DFT results

Calculations on the yttrium-yttrium pair (Y_Hf–Y_Hf) in ferroelectric orthorhombic hafnium oxide (charge -1, spin 1/2, about C1 symmetry, nucleus: Y with 8 O at 2.15 to 3.02 Å, part of the defect, 2.38 Å from the atom with the most spin) with DD-PBE0 on HSE06 geometries (remark: this charge is never the stable one; the electron may be partly the host's own) yield an atomic spin population (Voronoi partitioning) of -0.002 electrons.
With HSE06 hybrid DFT, we obtain for the oxygen-magnesium pair (O_C–Mg_Si) in 4H-silicon carbide (4H polytype, charge -1, spin 1/2, on the hexagonal site of C and the quasi-cubic site of Si, about Cs symmetry, nucleus: Si with 3 C at 1.84 Å, with the most spin) an atomic spin population (Voronoi partitioning) of 0.353 electrons, an atomic s spin population ρs (PAW sphere) of 0.014 electrons, a site-projected net spin of p character (PAW sphere) of 0.156 electrons and a d-orbital spin population in the atom's PAW sphere of 0.006 electrons.